the aqueous cleavage of the Si-N bond of SiH(NH2)2-NHSiH3 (a cluster model of hydrogen-rich nitride or polysilazane) by water (helped by H3PO4), 3 further explicit waters, etchant at 1 mol/L, associative path | r2SCAN-D4/SMD//B3LYP-D4 (remark: this method missed its lab check) | ΔG(separated reactants → adduct IM3) at 25 °C: -41.4 kJ/mol | Gibbs free energy change from the separated reactants to the fourth intermediate (an adduct) at 25 °C: -54.9 kJ/mol | Gibbs free energy of the fifth transition state (Si–O bond cleavage) relative to the separated reactants at 25 °C: -34.0 kJ/mol | ΔG of the fifth intermediate (adduct) vs. separated reactants at 25 °C: -70.0 kJ/mol | free-energy change for forming the sixth intermediate (adduct) from the separated reactants at 25 °C: -30.5 kJ/mol | free energy of the seventh intermediate, an adduct, with respect to the isolated reactants at 25 °C: -51.6 kJ/mol
In-As bond breaking by HF2⁻(aq) in InAs modeled as an In(OH)2(H2O)-AsH2 cluster, 3 added explicit waters, c(etchant) = 1 mol/L, via initial addition of the new group to the metal | ωB97M-V/SMD//B3LYP-D4 (remark: this method missed its lab check; includes the metal's uptake of water; the metal may hold too few waters) | free energy of intermediate 3 with respect to the isolated reactants at 25 °C (bond not yet cleaved, metal bearing a new group other than water): 12.9 kJ/mol | G_rel of the 4th TS (In–As bond-breaking step, 25 °C, separated reactants as reference): 22.2 kJ/mol | G_rel of the product complex (25 °C, reference: infinitely separated reactants): 11.8 kJ/mol
the aqueous cleavage of the Si-N bond of Si(NH2)2F-NHSiH3 (a cluster model of silicon nitride) by H3PO4, 2 further explicit waters, etchant at 1 mol/L, associative path | PBE0-D3(BJ)/SMD//B3LYP-D4 (remark: this method missed its lab check) | ΔG(separated reactants → adduct IM3) at 25 °C: -63.1 kJ/mol | Gibbs free energy change from the separated reactants to the fourth intermediate (an adduct) at 25 °C: -64.5 kJ/mol | ΔG of the fifth intermediate (adduct) vs. separated reactants at 25 °C: -89.7 kJ/mol | TS6 Gibbs energy vs. free reactants (Si-N bond rupture, 25 °C): -69.7 kJ/mol | G_rel of the product complex (25 °C, reference: infinitely separated reactants): -90.3 kJ/mol
Ti-O bond breaking by H2PO4⁻(aq) in TiO2 modeled as a Ti(OH)3-OTi(OH)3 cluster, 3 added explicit waters, c(etchant) = 1 mol/L, via initial addition of the new group to the metal | ωB97M-V/C-PCM//B3LYP-D4 (remark: this method missed its lab check; includes the metal's uptake of water; the metal may hold too few waters; forms with a further bridge, which can be much lower, were left out) | free energy of intermediate 3 with respect to the isolated reactants at 25 °C (bond not yet cleaved, metal bearing a new group other than water): -31.0 kJ/mol | G_rel of the 4th TS (Ti–O bond-breaking step, 25 °C, separated reactants as reference): -0.1 kJ/mol | Gibbs energy of the fourth intermediate relative to the separated reactants (with the bond whole and a new group other than water on the metal, 25 °C): -4.7 kJ/mol | Gibbs free energy of the fifth transition state (Ti–O bond cleavage) relative to the separated reactants at 25 °C: -1.2 kJ/mol | G_rel of the product complex (25 °C, reference: infinitely separated reactants): -1.4 kJ/mol
the aqueous cleavage of the Si-N bond of Si(NH2)2F-NHSiH3 (a cluster model of silicon nitride) by water, 3 further explicit waters, in pure water, associative path | r2SCAN-D4/SMD//B3LYP-D4 (remark: this method missed its lab check) | ΔG(separated reactants → adduct IM3) at 25 °C: 10.6 kJ/mol | Gibbs free energy change from the separated reactants to the fourth intermediate (an adduct) at 25 °C: -4.7 kJ/mol | G_rel of the product complex (25 °C, reference: infinitely separated reactants): -67.1 kJ/mol
Ge-O bond breaking by OH⁻(aq) in GeO2 modeled as a GeCl3-OGeH3 cluster, associative pathway, 3 additional explicit waters, etchant concentration 1 mol/L | LC-ωPBE-D3(BJ)/SMD//B3LYP-D4 (remark: this method missed its lab check) | ΔG(separated reactants → adduct IM3) at 25 °C: -38.0 kJ/mol | G_rel of the 4th TS (Ge–O bond-breaking step, 25 °C, separated reactants as reference): -24.6 kJ/mol | G_rel of the product complex (25 °C, reference: infinitely separated reactants): -47.7 kJ/mol
the aqueous cleavage of the Si-N bond of Si(NH2)(OH)2-NH2 (a cluster model of silicon nitride) by OH⁻, 3 further explicit waters, etchant at 1 mol/L, associative path | ωB97M-V/C-PCM//B3LYP-D4 (remark: this method missed its lab check) | ΔG(separated reactants → adduct IM3) at 25 °C: 12.7 kJ/mol | Gibbs free energy of the fourth transition state (H transfer) relative to the separated reactants at 25 °C: 34.5 kJ/mol | Gibbs free energy change from the separated reactants to the fourth intermediate (an adduct) at 25 °C: 27.6 kJ/mol | ΔG of the fifth intermediate (adduct) vs. separated reactants at 25 °C: 28.7 kJ/mol | G_rel of the product complex (25 °C, reference: infinitely separated reactants): -41.4 kJ/mol
aqueous cleavage of the Ge-O bond of Ge(OH)3-OSiH3 (a cluster model of SiGe's oxide) by two HF, microsolvated by 3 additional H2O, c(preassociated etchant) = 1 mol/L, associative path | LC-ωPBE-D3(BJ)/SMD//B3LYP-D4 (remark: this method missed its lab check) | ΔG(separated reactants → adduct IM3) at 25 °C: 25.9 kJ/mol | Gibbs free energy of the fourth transition state (H transfer) relative to the separated reactants at 25 °C: 37.0 kJ/mol | Gibbs free energy change from the separated reactants to the fourth intermediate (an adduct) at 25 °C: 28.6 kJ/mol | Gibbs free energy of the fifth transition state (Ge–O bond cleavage) relative to the separated reactants at 25 °C: 37.7 kJ/mol | G_rel of the product complex (25 °C, reference: infinitely separated reactants): 11.4 kJ/mol
hydrolytic cleavage of the silicon–nitrogen bond of the SiCN model compound Si(NH2)3-NHSi(CH3)3 by H3O⁺ in aqueous acid, associative pathway, 3 additional explicit waters, etchant concentration 1 mol/L | ωB97M-V/C-PCM//B3LYP-D4 (remark: this method missed its lab check) | ΔG(separated reactants → adduct IM3) at 25 °C: -80.0 kJ/mol | Gibbs free energy change from the separated reactants to the fourth intermediate (an adduct) at 25 °C: -32.8 kJ/mol | free energy ΔG at 25 °C of transition state 5 (transfer of hydrogen) relative to the free reactants: -27.6 kJ/mol | ΔG of the fifth intermediate (adduct) vs. separated reactants at 25 °C: -57.8 kJ/mol | G_rel of the product complex (25 °C, reference: infinitely separated reactants): -117.1 kJ/mol
reaction in which aqueous H2O2 retains its O–O bond while splitting the Ti–N bond of a Ti(OH)3-NH2 cluster mimicking an oxidized titanium nitride surface, 3 added explicit waters, c(etchant) = 1 mol/L, via initial addition of the new group to the metal | PBE0-D3(BJ)/SMD//B3LYP-D4 (remark: this method missed its lab check; includes the metal's uptake of water; the metal may hold too few waters) | free energy of intermediate 3 with respect to the isolated reactants at 25 °C (bond not yet cleaved, metal bearing a new group other than water): -55.6 kJ/mol | G_rel of the 4th TS (Ti–N bond-breaking step, 25 °C, separated reactants as reference): -7.4 kJ/mol | G_rel of the product complex (25 °C, reference: infinitely separated reactants): -54.3 kJ/mol
the aqueous cleavage of the Si-N bond of Si(NH2)3-N(CH3)SiH3 (a cluster model of SiCN) by acid hydrolysis with H3O⁺, 3 further explicit waters, etchant at 1 mol/L, associative path | PBE0-D3(BJ)/SMD//B3LYP-D4 (remark: this method missed its lab check) | ΔG(separated reactants → adduct IM3) at 25 °C: -79.6 kJ/mol | Gibbs energy of the fourth transition state relative to the separated reactants (Si-O forms and 2 H transfers, 25 °C): -13.6 kJ/mol | Gibbs free energy change from the separated reactants to the fourth intermediate (an adduct) at 25 °C: -86.7 kJ/mol | ΔG of the fifth intermediate (adduct) vs. separated reactants at 25 °C: -58.5 kJ/mol | Gibbs energy of the sixth transition state relative to the separated reactants (H transfer, 25 °C): -57.4 kJ/mol | free-energy change for forming the sixth intermediate (adduct) from the separated reactants at 25 °C: -62.5 kJ/mol
aqueous cleavage of the Si-N bond of Si(NH2)2-NH in the ring Si(NH2)2NH(SiH2NH)2 (a cluster model of silicon nitride) by HF with H3O⁺, microsolvated by 3 additional H2O, c(preassociated etchant) = 1 mol/L, associative path | r2SCAN-D4/SMD//B3LYP-D4 (remark: this method missed its lab check) | ΔG(separated reactants → adduct IM3) at 25 °C: -81.9 kJ/mol | ΔG(isolated reactants → TS4 with 2 H transfers) at 25 °C: -73.1 kJ/mol | Gibbs free energy change from the separated reactants to the fourth intermediate (an adduct) at 25 °C: -126.9 kJ/mol | Gibbs free energy of the fifth transition state (Si–N bond cleavage) relative to the separated reactants at 25 °C: -103.9 kJ/mol | G_rel of the product complex (25 °C, reference: infinitely separated reactants): -174.2 kJ/mol
the aqueous cleavage of the Si-N bond of Si(OSiH3)2(NH2)-NHSiH3 (a cluster model of silicon oxynitride) by water (helped by H3PO4), 3 further explicit waters, etchant at 1 mol/L, associative path | LC-ωPBE-D3(BJ)/SMD//B3LYP-D4 (remark: this method missed its lab check) | ΔG(separated reactants → adduct IM3) at 25 °C: -29.9 kJ/mol | ΔG(isolated reactants → TS4 with 2 H transfers) at 25 °C: -26.6 kJ/mol | Gibbs free energy change from the separated reactants to the fourth intermediate (an adduct) at 25 °C: -36.2 kJ/mol | Gibbs free energy of the fifth transition state (Si–O bond cleavage) relative to the separated reactants at 25 °C: -2.0 kJ/mol | ΔG of the fifth intermediate (adduct) vs. separated reactants at 25 °C: -27.1 kJ/mol | TS6 Gibbs energy vs. free reactants (Si-N bond rupture, 25 °C): -0.1 kJ/mol
the aqueous cleavage of the Hf-O bond of Hf(OH)3-OZr(OH)3 (a cluster model of doped or mixed HfO2) by HF2⁻, 3 further explicit waters, etchant at 1 mol/L, a path on which the metal first binds the new group | r2SCAN-D4/SMD//B3LYP-D4 (remark: this method missed its lab check; includes the metal's uptake of water; the metal may hold too few waters; forms with a further bridge, which can be much lower, were left out) | free energy of intermediate 3 with respect to the isolated reactants at 25 °C (bond not yet cleaved, metal bearing a new group other than water): -133.1 kJ/mol | G_rel of the 4th TS (Hf–O bond-breaking step, 25 °C, separated reactants as reference): -84.2 kJ/mol | G_rel of the product complex (25 °C, reference: infinitely separated reactants): -121.4 kJ/mol
aqueous-phase Al–O bond breaking by the HF2⁻ anion in aluminum silicate modeled by the Al(OH)2(H2O)-OSi(OH)3 cluster, 3 added explicit waters, c(etchant) = 1 mol/L, via initial addition of the new group to the metal | ωB97M-V/C-PCM//B3LYP-D4 (remark: this method missed its lab check; includes the metal's uptake of water; the metal may hold too few waters; forms with a further bridge, which can be much lower, were left out) | free energy of intermediate 3 with respect to the isolated reactants at 25 °C (bond not yet cleaved, metal bearing a new group other than water): -60.3 kJ/mol | G_rel of the product complex (25 °C, reference: infinitely separated reactants): -70.7 kJ/mol
aqueous-phase scission of the zirconium–oxygen bond in Zr(OH)3-OZr(OH)3 (a molecular model for ZrO2) by H2O2 (whose oxygen–oxygen bond stays intact), 3 added explicit waters, c(etchant) = 1 mol/L, via initial addition of the new group to the metal | ωB97M-V/SMD//B3LYP-D4 (remark: this method missed its lab check; includes the metal's uptake of water; the metal may hold too few waters; forms with a further bridge, which can be much lower, were left out) | free energy of intermediate 3 with respect to the isolated reactants at 25 °C (bond not yet cleaved, metal bearing a new group other than water): -96.8 kJ/mol | G_rel of the 4th TS (Zr–O bond-breaking step, 25 °C, separated reactants as reference): -39.1 kJ/mol | G_rel of the product complex (25 °C, reference: infinitely separated reactants): -72.4 kJ/mol
Ge-Si bond breaking by HF2⁻(aq) in SiGe modeled as a Ge(SiH3)F2-SiH3 cluster, associative pathway, 3 additional explicit waters, etchant concentration 1 mol/L | ωB97M-V/C-PCM//B3LYP-D4 (remark: this method missed its lab check) | ΔG(separated reactants → adduct IM3) at 25 °C: 72.4 kJ/mol | G_rel of the 4th TS (Ge–Si bond-breaking step, 25 °C, separated reactants as reference): 149.1 kJ/mol | Gibbs energy of the fourth intermediate relative to the separated reactants (with the bond broken and a new group on the center, 25 °C): 139.2 kJ/mol | G_rel of the product complex (25 °C, reference: infinitely separated reactants): -32.3 kJ/mol
the aqueous cleavage of the Si-N bond of Si(NH2)2(OH)-NHSiH3 (a cluster model of silicon nitride) by water (helped by ethylenediamine), 3 further explicit waters, etchant at 1 mol/L, associative path | r2SCAN-D4/SMD//B3LYP-D4 (remark: this method missed its lab check) | ΔG(separated reactants → adduct IM3) at 25 °C: 7.4 kJ/mol | G_rel of the 4th TS (Si–N bond-breaking step, 25 °C, separated reactants as reference): 18.6 kJ/mol | G_rel of the product complex (25 °C, reference: infinitely separated reactants): -26.0 kJ/mol
Si–Si bond scission by HF2⁻ in water for the silicon model cluster SiH2(OH)–Si(OH)3, associative pathway, 3 additional explicit waters, etchant concentration 1 mol/L | LC-ωPBE-D3(BJ)/SMD//B3LYP-D4 (remark: this method missed its lab check) | G(Int3) − G(separated reactants) at 25 °C (Int3: bond cleaved, new group on the centre): 88.1 kJ/mol | Gibbs energy of the fourth intermediate relative to the separated reactants (with the bond broken and a new group on the center, 25 °C): 84.5 kJ/mol | Gibbs energy at 25 °C of transition state 5 (2 hydrogen transfers) with respect to the infinitely separated reactants: 79.9 kJ/mol | G_rel of the product complex (25 °C, reference: infinitely separated reactants): -123.5 kJ/mol
the aqueous cleavage of the Si-N bond of Si(NHSiH3)3-NH2 (a cluster model of silicon nitride) by HF with H3PO4, 3 further explicit waters, etchant at 1 mol/L, its parts already together, associative path | PBE0-D3(BJ)/SMD//B3LYP-D4 (remark: this method missed its lab check) | ΔG(separated reactants → adduct IM3) at 25 °C: -48.9 kJ/mol | G_rel of the 4th TS (Si–O bond-breaking step, 25 °C, separated reactants as reference): -6.1 kJ/mol | Gibbs free energy change from the separated reactants to the fourth intermediate (an adduct) at 25 °C: -53.3 kJ/mol | free energy ΔG at 25 °C of transition state 5 (transfer of hydrogen) relative to the free reactants: -43.6 kJ/mol | ΔG of the fifth intermediate (adduct) vs. separated reactants at 25 °C: -40.8 kJ/mol | TS6 Gibbs energy vs. free reactants (Si-N bond rupture, 25 °C): -18.6 kJ/mol
the aqueous cleavage of the Si-Cl bond of SiCl3-Cl by water (helped by HF), 3 further explicit waters, etchant at 1 mol/L, associative path | ωB97M-V/C-PCM//B3LYP-D4 (remark: this method missed its lab check) | ΔG(separated reactants → adduct IM3) at 25 °C: 32.4 kJ/mol | G_rel of the 4th TS (Si–Cl bond-breaking step, 25 °C, separated reactants as reference): 35.7 kJ/mol | G_rel of the product complex (25 °C, reference: infinitely separated reactants): -13.3 kJ/mol
the aqueous cleavage of the Ge-O bond of GeCl3-OGeH3 (a cluster model of GeO2) by H2O2 (keeping its O-O bond), 3 further explicit waters, etchant at 1 mol/L, associative path | LC-ωPBE-D3(BJ)/SMD//B3LYP-D4 (remark: this method missed its lab check) | ΔG(separated reactants → adduct IM3) at 25 °C: 41.0 kJ/mol | free energy ΔG at 25 °C of transition state 4 (formation of the Ge-O bond) relative to the free reactants: 50.4 kJ/mol | Gibbs free energy change from the separated reactants to the fourth intermediate (an adduct) at 25 °C: 43.7 kJ/mol | ΔG of the fifth intermediate (adduct) vs. separated reactants at 25 °C: 62.2 kJ/mol | free-energy change for forming the sixth intermediate (adduct) from the separated reactants at 25 °C: 41.2 kJ/mol | Gibbs energy of the seventh transition state relative to the separated reactants (Ge-O breaks, 25 °C): 66.5 kJ/mol
the aqueous cleavage of the Ge-O bond of Ge(OH)F2-OGe(OH)3 (a cluster model of GeO2) by HF2⁻, 3 further explicit waters, etchant at 1 mol/L, associative path | LC-ωPBE-D3(BJ)/SMD//B3LYP-D4 (remark: this method missed its lab check) | ΔG(separated reactants → adduct IM3) at 25 °C: -39.6 kJ/mol | G_rel of the 4th TS (Ge–O bond-breaking step, 25 °C, separated reactants as reference): -18.9 kJ/mol | G_rel of the product complex (25 °C, reference: infinitely separated reactants): -48.5 kJ/mol
aqueous cleavage of the Si-O bond of SiF2-O in the ring SiF2O(SiH2O)3 (a cluster model of SiO2) by acid hydrolysis with H3O⁺, associative pathway, 3 additional explicit waters, etchant concentration 1 mol/L | PBE0-D3(BJ)/SMD//B3LYP-D4 (remark: this method missed its lab check; probably too high, as the hydronium must stay beside the bond) | ΔG(separated reactants → adduct IM3) at 25 °C: 76.2 kJ/mol | G_rel of the product complex (25 °C, reference: infinitely separated reactants): 48.6 kJ/mol
aqueous cleavage of the Hf-O bond of Hf(OH)3-OAl(OH)2(H2O) (a cluster model of doped or mixed HfO2) by H2O2 (keeping its O-O bond), 3 added explicit waters, c(etchant) = 1 mol/L, via initial addition of the new group to the metal | PBE0-D3(BJ)/SMD//B3LYP-D4 (remark: this method missed its lab check; includes the metal's uptake of water; the metal may hold too few waters; forms with a further bridge, which can be much lower, were left out) | free energy of intermediate 3 with respect to the isolated reactants at 25 °C (bond not yet cleaved, metal bearing a new group other than water): -77.3 kJ/mol | G_rel of the 4th TS (Hf–O bond-breaking step, 25 °C, separated reactants as reference): -37.6 kJ/mol | G_rel of the product complex (25 °C, reference: infinitely separated reactants): -47.9 kJ/mol
OH⁻-induced splitting of the Ge–N bond in the oxidized germanium nitride surface model Ge(OH)3-NH2 under aqueous conditions, associative pathway, 3 additional explicit waters, etchant concentration 1 mol/L | ωB97M-V/C-PCM//B3LYP-D4 (remark: this method missed its lab check) | ΔG(separated reactants → adduct IM3) at 25 °C: -16.2 kJ/mol | G_rel of the 4th TS (Ge–N bond-breaking step, 25 °C, separated reactants as reference): -14.4 kJ/mol | G_rel of the product complex (25 °C, reference: infinitely separated reactants): -24.8 kJ/mol
Hf-O bond breaking by HF2⁻(aq) in HfO2 modeled as a Hf(OH)3-OHf(OH)3 cluster, no further explicit waters, etchant at 1 mol/L, a path on which the metal first binds the new group | ωB97M-V/C-PCM//B3LYP-D4 (remark: this method missed its lab check; a structure keeps a stray imaginary mode; includes the metal's uptake of water; the metal may hold too few waters; with so few waters the separated reactants lie too high, so the etchant seems too reactive; forms with a further bridge, which can be much lower, were left out) | free energy of intermediate 3 with respect to the isolated reactants at 25 °C (bond not yet cleaved, metal bearing a new group other than water): -150.6 kJ/mol
aqueous etch step in which acetic acid breaks the In-P bond of the InP model cluster In(OH)2(H2O)-PH2, 3 added explicit waters, c(etchant) = 1 mol/L, via initial addition of the new group to the metal | PBE0-D3(BJ)/SMD//B3LYP-D4 (remark: this method missed its lab check; includes the metal's uptake of water; the metal may hold too few waters) | free energy of intermediate 3 with respect to the isolated reactants at 25 °C (bond not yet cleaved, metal bearing a new group other than water): 2.8 kJ/mol | G_rel of the product complex (25 °C, reference: infinitely separated reactants): 6.6 kJ/mol
aqueous Si-O scission with NH3 as the etching species (Si(OSiH3)2(OH)-OSiH3 cluster for SiO2), associative pathway, 3 additional explicit waters, etchant concentration 1 mol/L | r2SCAN-D4/SMD//B3LYP-D4 (remark: this method missed its lab check) | ΔG(separated reactants → adduct IM3) at 25 °C: 92.6 kJ/mol | Gibbs free energy change from the separated reactants to the fourth intermediate (an adduct) at 25 °C: 92.7 kJ/mol | G_rel of the 4th TS (Si–O bond-breaking step, 25 °C, separated reactants as reference): 93.3 kJ/mol | G_rel of the product complex (25 °C, reference: infinitely separated reactants): 50.5 kJ/mol
H3PO4-promoted aqueous-phase hydrolysis of the Si-N linkage in the Si(CH3)(NH2)2-NHSiH3 cluster representing SiCN, associative pathway, 3 additional explicit waters, etchant concentration 1 mol/L | r2SCAN-D4/SMD//B3LYP-D4 (remark: this method missed its lab check) | ΔG(separated reactants → adduct IM3) at 25 °C: -35.0 kJ/mol | G_rel of the 4th TS (Si–N bond-breaking step, 25 °C, separated reactants as reference): -23.2 kJ/mol | G_rel of the product complex (25 °C, reference: infinitely separated reactants): -86.4 kJ/mol
the aqueous cleavage of the Si-N bond of Si(NH2)2F-NHSiH3 (a cluster model of silicon nitride) by F⁻, 6 further explicit waters, etchant at 1 mol/L, associative path | ωB97M-V/C-PCM//B3LYP-D4 (remark: this method missed its lab check) | ΔG(separated reactants → adduct IM3) at 25 °C: -18.9 kJ/mol | ΔG(isolated reactants → TS4 with 2 H transfers) at 25 °C: 46.4 kJ/mol | Gibbs free energy change from the separated reactants to the fourth intermediate (an adduct) at 25 °C: 11.4 kJ/mol | Gibbs energy of the fifth transition state relative to the separated reactants (Si-F forms and H transfer, 25 °C): 52.1 kJ/mol | ΔG of the fifth intermediate (adduct) vs. separated reactants at 25 °C: 5.9 kJ/mol | free-energy change for forming the sixth intermediate (adduct) from the separated reactants at 25 °C: 14.5 kJ/mol
the aqueous cleavage of the Si-Sn bond of Si(OH)3-SnH3 (a cluster model of SiGeSn) by water, 3 further explicit waters, in pure water, associative path | ωB97M-V/C-PCM//B3LYP-D4 (remark: this method missed its lab check) | G(Int3) − G(separated reactants) at 25 °C (Int3: bond cleaved, new group on the centre): 52.7 kJ/mol | G_rel of TS4 (Si-O scission, H transfer, T = 25 °C, isolated reactants as zero): 59.8 kJ/mol | Gibbs energy of the fourth intermediate relative to the separated reactants (with the bond broken and a new group on the center, 25 °C): 24.8 kJ/mol | free energy ΔG at 25 °C of transition state 5 (transfer of hydrogen) relative to the free reactants: 20.8 kJ/mol | G_rel of the product complex (25 °C, reference: infinitely separated reactants): -74.5 kJ/mol